DFT (r2SCAN) gives Ag4Zn3Ga4 (Pmmm) a resistivity times mean free path along worst axis of 16.2 ×10⁻¹⁶ Ω m².
r2SCAN+rVV10 predicts that Tm6CoBi2 (P-62m) has a resistivity times mean free path along worst axis of 62.1 ×10⁻¹⁶ Ω m² and a spin polarisation of current of 65 %.
DFT (r2SCAN) predicts that Y4Pd2O (P21/m) has a resistivity times mean free path along worst axis of 37.3 ×10⁻¹⁶ Ω m².
DFT (r2SCAN) predicts that Mg6AuZn5 (P2/m) has a resistivity times mean free path along worst axis of 11.3 ×10⁻¹⁶ Ω m².
DFT (r2SCAN) gives Co5Pt6Cu (Cmmm) a resistivity times mean free path along worst axis of 14.7 ×10⁻¹⁶ Ω m² and a spin polarisation of current of 70 %.
DFT (r2SCAN) gives Sc2Rh4Ga3 (C2/m) a resistivity times mean free path along worst axis of 25.3 ×10⁻¹⁶ Ω m².
DFT (r2SCAN) gives Ca3Pd2Ga9 (Immm) a resistivity times mean free path along worst axis of 25.1 ×10⁻¹⁶ Ω m².
DFT (r2SCAN) gives FePtSb4 (P2/m) a resistivity times mean free path along worst axis of 101 ×10⁻¹⁶ Ω m².
DFT (r2SCAN) gives La4IrPd2 (C2/m) a resistivity times mean free path along worst axis of 29.0 ×10⁻¹⁶ Ω m².
DFT (r2SCAN) gives Sr3Zn8In3 (Immm) a resistivity times mean free path along worst axis of 24.7 ×10⁻¹⁶ Ω m².
DFT (r2SCAN) gives MnNiRh2 (P4/mmm) a resistivity times mean free path along worst axis of 9.21 ×10⁻¹⁶ Ω m².
r2SCAN+rVV10 predicts that Sn2Se2S (Cmc21) has a resistivity times mean free path along worst axis of 36.6 ×10⁻¹⁶ Ω m².